First-principles data

Crystal	System	Method	Remark	log10 of the upper limit to the high-pressure-limit rate constant (s⁻¹) at 200 °C	log10 of the upper limit to the high-pressure-limit rate constant (s⁻¹) at 300 °C	log10 of the upper limit to the high-pressure-limit rate constant (s⁻¹) at 400 °C
gas-phase reaction BiH2(tBu) → BiH2 + tBu	-	a collision-limit estimate on r²SCAN-D4//PBE0-D3(BJ)	not checked against measurements	2.8	5.5	7.5
gas-phase reaction InH2(NEt2) → InH2 + NEt2	-	a collision-limit estimate on CCSD(T)//PBE0-D3(BJ)	not checked against measurements	-11.5	-6.3	-2.7
the gas-phase reaction ZnMe(NHtBu) → ZnMe + NHtBu	-	a collision-limit estimate on r²SCAN-D4//PBE0-D3(BJ)	not checked against measurements	-15.8	-9.8	-5.6
gas-phase reaction YCp2(OMe) → YCp2 + OMe	-	a collision-limit estimate on r²SCAN-D4//PBE0-D3(BJ)	not checked against measurements	-32.4	-23.6	-17.4
gas-phase reaction InMe2(iPr-amd) → InMe2 + iPr-amd	iPr-amd: N,N'-diisopropylacetamidinato	a collision-limit estimate on ωB97M-V//PBE0-D3(BJ)	not checked against measurements	-20.0	-12.9	-7.9
gas-phase reaction Co(Me-amd)3 → Co(Me-amd)2 + Me-amd	Me-amd: N,N'-dimethylacetamidinato	a collision-limit estimate on PBE0-D3(BJ)	not checked against measurements; the functionals disagree widely; a ground state's spin is unsure	4.4	7.5	9.7
gas-phase reaction InCpCl2 → InCl2 + Cp	-	a collision-limit estimate on ωB97M-V//PBE0-D3(BJ)	not checked against measurements	-4.1	0.0	3.0
gas-phase reaction Zr(GeH3)Cl3 → ZrCl3 + GeH3	-	a collision-limit estimate on ωB97M-V//PBE0-D3(BJ)	not checked against measurements	-6.1	-1.9	1.0
the gas-phase reaction AuMe3(thf) → AuMe3 + THF	thf: tetrahydrofuran	a collision-limit estimate on r²SCAN-D4//PBE0-D3(BJ)	not checked against measurements	9.8	11.4	12.4
the gas-phase reaction Ta(allyl)Cl4 → TaCl4 + allyl	-	a collision-limit estimate on PBE0-D3(BJ)	not checked against measurements	0.2	3.5	5.8
the gas-phase reaction GeF(OH)3 → Ge(OH)3 + F	-	a collision-limit estimate on ωB97M(2)//PBE0-D3(BJ)	not checked against measurements	-42.2	-31.8	-24.6
gas-phase reaction ZrF4(PMe3) → ZrF4 + PMe3	-	a collision-limit estimate on r²SCAN-D4//PBE0-D3(BJ)	not checked against measurements	8.6	10.2	11.3
gas-phase reaction Bi(OiPr)3 → Bi(OiPr)2 + OiPr	-	a collision-limit estimate on CCSD(T)//PBE0-D3(BJ)	not checked against measurements	-11.3	-5.7	-1.8
gas-phase reaction Ir(iPr-amd)(C2H4)2 → Ir(iPr-amd)(C2H4) + C2H4	iPr-amd: N,N'-diisopropylacetamidinato	a collision-limit estimate on ωB97M-V//PBE0-D3(BJ)	not checked against measurements	-1.1	2.5	5.0
gas-phase reaction Ta(NEtMe)5 → Ta(NEtMe)4 + NEtMe	-	a collision-limit estimate on ωB97M-V//PBE0-D3(BJ)	not checked against measurements	-7.7	-2.6	1.0
gas-phase reaction SeHBr → SeH + Br	-	a collision-limit estimate on ωB97M(2)//PBE0-D3(BJ)	not checked against measurements	-7.5	-3.6	-0.8
the gas-phase reaction Cu(acac)(CNMe) → Cu(acac) + CNMe	CNMe: methyl isocyanide, acac: acetylacetonato	a collision-limit estimate on ωB97M(2)//PBE0-D3(BJ)	not checked against measurements	-3.5	0.3	2.9
gas-phase reaction GeH(NMe2)3 → GeH(NMe2)2 + NMe2	-	a collision-limit estimate on ωB97M(2)//PBE0-D3(BJ)	not checked against measurements	-14.2	-8.1	-3.9
gas-phase reaction ScCl2(hmds) → ScCl2 + hmds	hmds: bis(trimethylsilyl)amido	a collision-limit estimate on ωB97M(2)//PBE0-D3(BJ)	not checked against measurements	-34.3	-24.6	-17.9
gas-phase reaction Mo(O)Et4 → Mo(O)Et3 + Et	-	a collision-limit estimate on CCSD(T)//PBE0-D3(BJ)	not checked against measurements	5.0	7.8	9.8
the gas-phase reaction ZrMeCl3 → ZrCl3 + Me	-	a collision-limit estimate on CCSD(T)//PBE0-D3(BJ)	not checked against measurements	-14.4	-8.9	-5.0
gas-phase reaction SnF(OH)3 → Sn(OH)3 + F	-	a collision-limit estimate on PBE0-D3(BJ)	not checked against measurements	-33.3	-24.6	-18.5
gas-phase reaction GaMe2Et → GaMeEt + Me	-	a collision-limit estimate on ωB97M-V//PBE0-D3(BJ)	not checked against measurements	-17.0	-10.8	-6.6
gas-phase reaction [ZnHBr]2 → 2 ZnHBr	-	a collision-limit estimate on PBE0-D3(BJ)	not checked against measurements	8.4	9.8	10.8
gas-phase reaction W(OtBu)5 → W(OtBu)4 + OtBu	-	a collision-limit estimate on r²SCAN-D4//PBE0-D3(BJ)	not checked against measurements	-9.1	-3.8	-0.1
gas-phase reaction Mg(NHtBu)2 → Mg(NHtBu) + NHtBu	-	a collision-limit estimate on CCSD(T)//PBE0-D3(BJ)	not checked against measurements	-16.9	-10.5	-5.9
gas-phase reaction GeH3Ph → GeH3 + Ph	-	a collision-limit estimate on CCSD(T)//PBE0-D3(BJ)	not checked against measurements	-22.5	-15.4	-10.5
gas-phase reaction AlMe2Cl(NMe3) → AlMe2Cl + NMe3	-	a collision-limit estimate on ωB97M(2)//PBE0-D3(BJ)	not checked against measurements	4.1	6.6	8.4
gas-phase reaction GeMeCl3 → GeCl3 + Me	-	a collision-limit estimate on ωB97M-V//PBE0-D3(BJ)	not checked against measurements	-17.7	-11.4	-7.0
gas-phase reaction Zr(NMe2)3(Me-amd) → Zr(NMe2)3 + Me-amd	Me-amd: N,N'-dimethylacetamidinato	a collision-limit estimate on CCSD(T)//PBE0-D3(BJ)	not checked against measurements; the program warned about an electronic state	-31.9	-22.9	-16.5
the gas-phase reaction Mn(acac)2 → Mn(acac) + acac	acac: acetylacetonato	a collision-limit estimate on PBE0-D3(BJ)	not checked against measurements	-27.1	-18.7	-12.9
the gas-phase reaction SbCl2(OiPr) → SbCl2 + OiPr	-	a collision-limit estimate on ωB97M(2)//PBE0-D3(BJ)	not checked against measurements	-15.9	-9.7	-5.3